Simulation summary

The (Ga_Si–Sc_Si) defect complex in 4H-CSi (P6_3mc, no. 186) (4H polytype, charge -1, spin 1/2, on the hexagonal site of Si and the quasi-cubic site of Si, about Cs symmetry, nucleus: C with 3 Si at 1.84 to 1.85 Å and 1 Ga at 1.98 Å, 3.11 Å from the atom with the most spin, mean of 2 alike) was studied in DFT-HSE06, where its smallest-magnitude principal component of the carbon-13 HFC tensor equals 1.21 MHz, its A(¹³C) principal value (second largest in magnitude) equals 1.41 MHz, its principal ¹³C hyperfine coupling constant of largest magnitude equals 11.2 MHz and its core-polarization correction to the ¹³C Fermi-contact hyperfine coupling equals -3.47 MHz.